First-principles data

PBEsol run on HfZrSiO6 in P1 finished: average high-frequency dielectric constant = 2.701, polarization-averaged long-wavelength refractive index = 1.643
AM05 run on GeBi2Sb2Te7 in P3m1, Hf substituting for Sb (site 1 of 2), 1 in 6 (remark: doubtful) finished: net spin magnetic moment per cell = 0.324 μ_B, largest local spin magnetic moment μ_spin = 0.061 μ_B
rev-vdW-DF2 run on NbWTe4 in P-6m2, neutral Nb-on-Te antisite defect (Nb_Te) (next to 3 Nb), 24-atom cell finished: mean outward relaxation of the nearest neighbours around the defect = -0.146 angstrom, displacement d_max of the most displaced host atom = 0.237 angstrom
PBEsol run on W3Mo5 in C2/m, neutral Mo-on-W antisite defect (Mo_W) (next to 4 Mo and 4 W), 32-atom cell finished: mean outward relaxation of the nearest neighbours around the defect = -0.003 angstrom, displacement d_max of the most displaced host atom = 0.004 angstrom
PBE0@PBE run on Rb2ClBr in P4/mmm, (110) surface, 5.8 Å film finished: computed E_gap = 5.8 eV
PBE run on (100) VCrPt4 surface in C2/m, 4.2 Å film (remark: not the ground state) finished: computed E_gap = 0.0 eV
PBE run on HgSnNP in P3m1 (remark: doubtful) finished: C44 = 16.97 GPa, Hill-averaged Poisson ratio = 0.319, longitudinal sound speed in the polycrystalline material = 3.791 km s⁻¹, transverse wave speed c_T in a polycrystalline solid = 1.956 km s⁻¹, elastic-constant Debye temperature T_D = 233.1 K
RPBE run on AlGaP2 in Pmmn finished: density of states within about 0.2 eV of the Fermi energy = 0.440 states/eV per atom